crystal, space group, functional, result, observed
K2LiBaBr5, Cmc21, r2SCAN+rVV10, electron mass parallel to the a-axis 0.54 m₀; electron effective mass along c 0.64 m₀; electron effective mass along b 1.3 m₀, -
VPO₄, P6₃mc, r2SCAN+U, electron mass m* in the basal (ab) plane 2.3 m₀; electron effective mass along c 8.6 m₀, -
Na2PuSn3Se6, C2/m, r2SCAN+rVV10, electron effective mass along b 2.2 m₀; mn* at 2° to the bc-plane normal 4.9 m₀; electron effective mass me* at 2° from c 13 m₀, -
thallium calcium manganese bromide Tl₂CaMnBr₆, R-3, r2SCAN+U+rVV10, electron mass m* in the basal (ab) plane 0.99 m₀; electron effective mass along c 0.52 m₀, -
K₃TaTeSe₃, R3m, r2SCAN+rVV10, electron mass m* in the basal (ab) plane 1.8 m₀; electron effective mass along c 0.89 m₀, -
K₃WOS₃Cl, Pca2₁, r2SCAN+rVV10, electron effective mass along b 1.5 m₀; electron effective mass along c 2.2 m₀; electron mass parallel to the a-axis 2.3 m₀, -
CaH4C4O6, C2221, r²SCAN, electron mass parallel to the a-axis 2.6 m₀; electron effective mass along b 3.9 m₀; electron effective mass along c 7.3 m₀, -
C2H14N2Nd2O16S4, P21/c, r2SCAN+rVV10, electron effective mass along b 1.5 m₀; electron effective mass along c 2.1 m₀; electron mass parallel to the a-axis 14 m₀, -
La3CuSiSe7, P63, r2SCAN+rVV10, electron mass m* in the basal (ab) plane 0.96 m₀; electron effective mass along c 0.70 m₀, -
bismuth zinc cobalt oxide BiZnCoO₅, P2₁/c, r2SCAN+U, electron effective mass along b 0.37 m₀; electron effective mass along a direction 23° from [101] 0.45 m₀; electron effective mass along a direction 5° from [10−1] 0.70 m₀, -
beryllium aluminum hydride Be₃AlH₉, Cc, r²SCAN, electron effective mass along b 0.38 m₀; effective electron mass along c* 0.51 m₀; electron mass parallel to the a-axis 1.2 m₀, -
VSe₂F₅, P-1, r2SCAN+U+rVV10, me* (2° from [100]) 0.24 m₀; electron effective mass at 23° from the normal to the ac plane 2.9 m₀; electron effective mass along a direction 20° from [11−1] 14 m₀, -
Cu₂Mg₃Si₄O₁₄, C2/c, r²SCAN, electron effective mass me* at 3° from c 2.7 m₀; mn* at 3° to the bc-plane normal 10 m₀; electron effective mass along b 18 m₀, -
Na₄VO₄(OH), Pnma, r²SCAN, electron mass parallel to the a-axis 7.6 m₀; electron effective mass along b 8.0 m₀; electron effective mass along c 8.5 m₀, -
MgHg₂Se₂S, Cmc2₁, r2SCAN+rVV10, electron mass parallel to the a-axis 0.11 m₀; electron effective mass along b 0.11 m₀; electron effective mass along c 0.12 m₀, -
K₂MgH₂F₂, I4/mmm, r²SCAN, electron mass m* in the basal (ab) plane 0.59 m₀; electron effective mass along c 0.49 m₀, -
CH3N4NaO2, P21/c, r2SCAN+rVV10, electron effective mass along a direction 18° from [101] 2.9 m₀; me* (24° from [100]) 40 m₀, -
cadmium telluride CdTe, P6₃/m, r2SCAN+rVV10, electron mass m* in the basal (ab) plane 0.17 m₀; electron effective mass along c 0.12 m₀, "CdTe (zincblende, F-43m): electron mass = 0.11 m_e (300 K), electron mass = 0.1 m_e (300 K)"
Mg₂Ge₂As₃P, C2, r²SCAN, mn* at 9° to the bc-plane normal 0.20 m₀; electron effective mass along b 0.22 m₀; electron effective mass me* at 9° from c 0.23 m₀, -
C₈H₁₂CdN₆O₄S₂, P2₁/c, r2SCAN+rVV10, electron mass parallel to the a-axis 2.2 m₀; effective electron mass along c* 5.8 m₀; electron effective mass along b 6.4 m₀, -
sodium thallium holmium iodide NaTl₂HoI₆, R3, r2SCAN+rVV10, electron mass m* in the basal (ab) plane 2.5 m₀; electron effective mass along c 1.2 m₀, -
bismuth scandium oxide BiScO₃, Pnma, r²SCAN, electron effective mass along b 0.38 m₀; electron effective mass along c 0.66 m₀; electron mass parallel to the a-axis 0.77 m₀, -
iron gallium oxide Fe₁₁Ga₁₃O₃₂, P-1, r2SCAN+U, me* (2° from [100]) 1.8 m₀; electron effective mass at 5° from the normal to the ac plane 26 m₀, -
gadolinium uranium nitride Gd₂UN₄, Pbam, r²SCAN, electron mass parallel to the a-axis 2.3 m₀; electron effective mass along c 2.4 m₀; electron effective mass along b 24 m₀, -
zinc vanadium oxide ZnV₂O₄, P1, r2SCAN+U, electron effective mass along a direction 3° from [1−10] 6.7 m₀; electron effective mass along a direction 3° from [110] 36 m₀, -
Sc-Ta-Pt-Sn compound ScTaPt₂Sn₂, Pmn2₁, r²SCAN, electron effective mass along c 0.71 m₀; electron mass parallel to the a-axis 0.94 m₀; electron effective mass along b 1.4 m₀, -
potassium sodium hydride K₂NaH₃, P-3m1, r²SCAN, electron mass m* in the basal (ab) plane 0.50 m₀; electron effective mass along c 0.65 m₀, -
zinc indium gallium telluride ZnInGaTe₄, I-4, r2SCAN+rVV10, electron mass m* in the basal (ab) plane 0.30 m₀; electron effective mass along c 0.50 m₀, -
SbI₃Br₂Cl₆, P-1, r2SCAN+rVV10, electron effective mass me* at 8° from c 1.6 m₀; mn* at 11° to the bc-plane normal 2.6 m₀; electron effective mass at 2° from the normal to the ac plane 7.4 m₀, -
barium manganese chromium oxide Ba₂MnCrO₆, C2/m, r2SCAN+U, electron effective mass me* at 18° from c 4.0 m₀; electron effective mass along b 4.4 m₀; mn* at 18° to the bc-plane normal 7.2 m₀, -
gallium iodide GaI, I4/mmm, r2SCAN+rVV10, electron mass m* in the basal (ab) plane 1.6 m₀; electron effective mass along c 0.12 m₀, -
CmHTe, P-6m2, r²SCAN, electron mass m* in the basal (ab) plane 0.41 m₀; electron effective mass along c 1.1 m₀, -